Simulation summary

crystal	space group	case	method	remark	result
WC	P-6m2	solute Si atoms, rich limits from the elemental reference phases or the onset of spontaneous vacancy formation, neglecting secondary compound phases	RPBE on r2SCAN geometries	the same calculation in r2SCAN missed its lab check	equilibrium activation energy of diffusion by W vacancies, from its most stable site (W-rich) 9.77 eV; equilibrium activation energy of diffusion by C vacancies, from its most stable site (W-rich) 5.09 eV; equilibrium activation energy of diffusion by W vacancies, from its most stable site (C-rich) 8.56 eV; equilibrium activation energy of diffusion by C vacancies, from its most stable site (C-rich) 5.50 eV
WSi2	I4/mmm	dissolved Mo, rich limits set by the pure elements or spontaneous vacancies, ignoring other compounds	r²SCAN	this method missed its lab check; may not be converged with the cell's size; this route is in doubt	equilibrium activation energy of diffusion by W vacancies, from its most stable site (W-rich) 10.42 eV; equilibrium activation energy of diffusion by W vacancies, from its most stable site (Si-rich) 9.49 eV
W2C	P-31m	solute Ru atoms, rich limits from the elemental reference phases or the onset of spontaneous vacancy formation, neglecting secondary compound phases	PBEsol on r2SCAN geometries	the same calculation in r2SCAN missed its lab check	equilibrium activation energy of diffusion by W vacancies, from its most stable site (W-rich) 4.47 eV; equilibrium activation energy of diffusion by W vacancies, from its most stable site (C-rich) 4.36 eV